Simulation summary

crystal & space group & case & method & remark & defect formation energy [eV] \\
\hline
AgTi & P4/nmm, tetragonal & neutral $\mathrm{C_{i}}$, 32-atom cell, Ag-rich & LDA & - & -0.24 \\
ferroelectric orthorhombic hafnium(IV) oxide & - & neutral $\mathrm{v_{Hf}}$, 24-atom cell, Hf-rich & SCAN & doubtful: it includes the strain energy of another functional's geometry & 16.79 \\
MgCu2-type Pd$_2$Ba & - & neutral $\mathrm{v_{Pd}}$, 24-atom cell, Pd-rich & GGA-PBEsol & - & 1.61 \\
LuPd3 & Pm-3m & neutral Lu vacancy, 32-atom cell, Lu-rich & r²SCAN & - & 5.62 \\